DFT results

We ran rev-vdW-DF2 on Fe_W in 2H-tungsten diselenide (biaxial ε∥ = +4.5% on (0001), 25% Fe) and found that its lattice parameter a is 3.428 Å, its c-axis lattice parameter is 12.58 Å, its mean dopant–neighbour distance over the 6 closest atoms is 2.434 Å and its relative change in volume per atom is -2.287 %. We ran DFT (PBEsol) on the rhombohedral ordered Ga₀.₆Al₀.₄As₀.₆Sb₀.₄ (11-20) surface (R3m) (4.1 Å thin film) and found that its conduction band minimum below the vacuum level is 3.75 eV. When a free-standing 2D crystal of monoclinic Se4 Sn1 Zr1 (C2/m) (2 layers thick) is calculated with DFT-LDA, the density of states N(E) averaged over approximately EF ± 0.2 eV is 0.248 states/eV per atom. When orthorhombic Cd1 Hg1 Mg1 Te3 (C222) is calculated with LAK (remark: doubtful: it includes the strain energy of another functional's geometry), the E_f is -0.52 eV/atom. We ran DFT (PBEsol) on Al3V3N8 (P-6) (remark: doubtful: the average over energy may be far from the value at the Fermi level itself, and can even change the other way) and found that its density of states N(E) averaged over approximately EF ± 0.4 eV is 0.165 states/eV per atom. When the zinc-blende copper(I) chloride (1 1 0) surface (F-43m) (5.6 Å thin film) is calculated with PET-OMAD-S+D3(BJ) (machine-learned potential), the specific surface energy is 0.22 J m-2. We ran DFT (PBEsol) on hexagonal Co1 Fe1 (P-6m2) and found that its E_f is 0.08 eV/atom. We ran DFT (PBEsol) on O_N (next to 1 Ga and 3 In) in trigonal ordered Ga₀.₅In₀.₅N (P3m1) (25% O doping) and found that its lattice parameter a is 3.328 Å, its c-axis lattice parameter is 5.683 Å, its mean dopant–neighbour distance over the 4 closest atoms is 2.155 Å and its relative change in volume per atom is 1.748 %. When the rock-salt scandium nitride (1 1 0) surface (9.6 Å thin film) is calculated with DFT (PBEsol), the specific surface energy is 3.00 J m-2. When a neutral Ti-on-Ca antisite in cubic CaTiO3 (Pm-3m) (40-atom cell) is calculated with DFT (PBEsol) (remark: doubtful), the total magnetization of the cell is 1.991 Bohr magnetons. We ran DFT (PBEsol) on Sc_Nb (site 1 of 2) in monoclinic C5 Nb3 W3 (Cm) (16.7% Sc doping) and found that its density of states N(E) averaged over approximately EF ± 0.4 eV is 0.362 states/eV per atom. When the (010) surface of M'-YTaO4 (P2/c) (10.8 Å film) is calculated with MACE-MPA-0 (machine-learned potential), the specific surface energy is 0.60 J m-2.